Simulation summary

We ran B2GP-PLYP-D3(BJ)//ωB97X-D3(BJ) on the gas-phase dissociative ionization e⁻ + AcOMe → CH3OC(O)CH2⁺ (rearranged) + H + 2 e⁻ (parent molecule: methyl acetate) (remark: this method's mean absolute error is over its lab check's limit) and found that its thermochemical threshold Eth(0 K) is 12.56 eV.

We ran PBE0-D3(BJ)//ωB97X-D3(BJ) on the gas-phase ion-pair formation e⁻ + GeH(vinyl) → Ge(vinyl)⁺ + H⁻ + e⁻ (remark: not checked against measurements) and found that its thermochemical threshold Eth(0 K) is 9.10 eV.

We ran r²SCAN-D4//ωB97X-D3(BJ) on the gas-phase dissociative electron attachment e⁻ + TeO(OH) → TeO⁻ + OH (remark: not checked against measurements) and found that its thermochemical threshold Eth(0 K) is 1.06 eV.

When the gas-phase dissociative ionization e⁻ + Fe(iPr-amd) → Fe + iPr-amd⁺ (rearranged) + 2 e⁻ (iPr-amd: N,N'-diisopropylacetamidinato) is calculated with B2GP-PLYP-D3(BJ)//ωB97X-D3(BJ) (remark: not checked against measurements; a ground state's spin is unsure), the thermochemical threshold Eth(0 K) is 8.28 eV.

When the gas-phase electron-impact dissociative ionization WCl4 + e⁻ → Cl⁺ + WCl3 + 2e⁻ is calculated with B2GP-PLYP-D3(BJ)//ωB97X-D3(BJ) (remark: not checked against measurements), the thermochemical threshold Eth(0 K) is 16.80 eV.

We ran r²SCAN-D4//ωB97X-D3(BJ) on the gas-phase dissociative electron attachment e⁻ + SiH2(iPr) → SiH2⁻ + iPr (remark: not checked against measurements) and found that its thermochemical threshold Eth(0 K) is 1.15 eV.

When the gas-phase ion-pair formation e⁻ + SiPhCl2 → SiCl2⁻ + Ph⁺ + e⁻ is calculated with B2GP-PLYP-D3(BJ)//ωB97X-D3(BJ) (remark: not checked against measurements), the thermochemical threshold Eth(0 K) is 9.57 eV.

When the gas-phase ion-pair formation e⁻ + RhCp(CO)(OH2) → Rh(CO)(OH2)⁺ + Cp⁻ + e⁻ is calculated with r²SCAN-D4//ωB97X-D3(BJ) (remark: not checked against measurements; a ground state's spin is unsure), the thermochemical threshold Eth(0 K) is 8.37 eV.

When gas-phase negative ion formation via e⁻ + SeCl2 → SeCl⁻ + Cl is calculated with CCSD(T)//ωB97X-D3(BJ) (remark: not checked against measurements), the thermochemical threshold Eth(0 K) is -0.01 eV.

When the gas-phase dissociative electron attachment e⁻ + MoO2Et → Mo(O)Et⁻ + O is calculated with B2GP-PLYP-D3(BJ)//ωB97X-D3(BJ) (remark: not checked against measurements; a ground state's spin is unsure; spin-contaminated), the thermochemical threshold Eth(0 K) is 6.11 eV.

When the gas-phase ion-pair formation e⁻ + HfCl4(OMe2) → HfCl4⁻ + Me2O⁺ + e⁻ is calculated with PBE0-D3(BJ)//ωB97X-D3(BJ) (remark: not checked against measurements), the thermochemical threshold Eth(0 K) is 9.15 eV.

When the gas-phase dissociative electron attachment e⁻ + SiF3I → SiF2I + F⁻ is calculated with PBE0-D3(BJ)//ωB97X-D3(BJ) (remark: not checked against measurements), the thermochemical threshold Eth(0 K) is 3.24 eV.

We ran r²SCAN-D4//ωB97X-D3(BJ) on the gas-phase ion-pair formation e⁻ + AsH2Et → AsHEt⁺ + H⁻ + e⁻ (remark: not checked against measurements) and found that its thermochemical threshold Eth(0 K) is 10.31 eV.

We ran PBE0-D3(BJ)//ωB97X-D3(BJ) on the gas-phase dissociative ionization e⁻ + Ta(NEt2)2 → Ta(NEt2)⁺ (rearranged) + NEt2 + 2 e⁻ (remark: not checked against measurements; a ground state's spin is unsure) and found that its thermochemical threshold Eth(0 K) is 10.01 eV.

We ran r²SCAN-D4//ωB97X-D3(BJ) on the gas-phase dissociative ionization e⁻ + GaH2(OH) → GaH2 + OH⁺ + 2 e⁻ (remark: not checked against measurements) and found that its thermochemical threshold Eth(0 K) is 17.46 eV.

When the gas-phase reaction of Ca(O2CH) with a free electron to produce Ca and the O2CH⁻ anion is calculated with PBE0-D3(BJ)//ωB97X-D3(BJ) (remark: not checked against measurements), the thermochemical threshold Eth(0 K) is 1.33 eV.

When the gas-phase dissociative ionization e⁻ + Se(vinyl)2 → Se(vinyl) + C2H3⁺ + 2 e⁻ is calculated with CCSD(T)//ωB97X-D3(BJ) (remark: not checked against measurements), the thermochemical threshold Eth(0 K) is 11.65 eV.

We ran B2GP-PLYP-D3(BJ)//ωB97X-D3(BJ) on the gas-phase dissociative electron attachment e⁻ + PFCl2 → PCl2 + F⁻ (remark: not checked against measurements) and found that its thermochemical threshold Eth(0 K) is 1.56 eV.

When the gas-phase dissociative ionization e⁻ + BMe2(NMe3) → BMe(NMe3) + CH3⁺ + 2 e⁻ is calculated with PBE0-D3(BJ)//ωB97X-D3(BJ) (remark: not checked against measurements), the thermochemical threshold Eth(0 K) is 13.85 eV.

We ran B2GP-PLYP-D3(BJ)//ωB97X-D3(BJ) on the gas-phase ion-pair formation e⁻ + Rh(iPr-amd)(CO)2 → Rh(iPr-amd)(CO)⁻ + CO⁺ + e⁻ (iPr-amd: N,N'-diisopropylacetamidinato) (remark: not checked against measurements) and found that its thermochemical threshold Eth(0 K) is 15.06 eV.

We ran B2GP-PLYP-D3(BJ)//ωB97X-D3(BJ) on the gas-phase dissociative ionization e⁻ + RhBr(CO)3 → Rh(CO)3 + Br⁺ + 2 e⁻ (remark: not checked against measurements) and found that its thermochemical threshold Eth(0 K) is 14.85 eV.

When the gas-phase electron-impact dissociative ionization GeBrI + e⁻ → I⁺ + GeBr + 2e⁻ is calculated with ωB97M-V//ωB97X-D3(BJ) (remark: not checked against measurements), the thermochemical threshold Eth(0 K) is 12.94 eV.

When gas-phase negative ion formation via e⁻ + SnH2Cl → SnH2⁻ + Cl is calculated with B2GP-PLYP-D3(BJ)//ωB97X-D3(BJ) (remark: not checked against measurements), the thermochemical threshold Eth(0 K) is 1.68 eV.

We ran B2GP-PLYP-D3(BJ)//ωB97X-D3(BJ) on the gas-phase electron-impact dissociative ionization CoF(CO)2 + e⁻ → F⁺ + Co(CO)2 + 2e⁻ (remark: not checked against measurements; the double hybrid and the other functionals disagree; spin-contaminated) and found that its thermochemical threshold Eth(0 K) is 20.92 eV.